First-principles data

## Pu2Rh2In (P4/mbm)
DFT (r2SCAN) results
magnetic moment: 2.00 μB/atom

## Ta2Ir5Mn (Amm2)
rSCAN results
magnetic moment: 0.41 μB/atom